{"formula": "sulvanite Cu3NbS4", "xc": "HSE06+D3", "computed band-gap energy [eV]": 2.64}
{"formula": "rhombohedral ordered ZnTe0.5Se0.5", "sg": "R3m", "case": "bands: hse06, direction: fastest, kelvin: 300, field: 100, length: 50", "xc": "ensemble Monte Carlo (on r2SCAN's valleys corrected by HSE06)", "peak electron drift velocity [10⁷ cm/s]": 1.56, "field strength at which the electron drift velocity rises to 90% of its maximum [kV/cm]": 19, "field E_p at the maximum of the electron velocity-field characteristic [kV/cm]": 25, "percentage fall in electron velocity from its maximum on doubling the field [%]": 29, "electron drift velocity v_d at E = 100 kV/cm [10⁷ cm/s]": 0.76, "mean electron energy ⟨E⟩ (F = 100 kV/cm) [eV]": 1.107}
{"formula": "triclinic Ca8TiGe7O24", "sg": "P-1", "case": "spin polarisation off", "xc": "r2SCANh", "computed band-gap energy [eV]": 4.42}
{"formula": "tetragonal Ag3SnTe4", "sg": "I-42m", "case": "(103) surface", "xc": "r2SCAN+rVV10", "work function Φ [eV]": 5.16}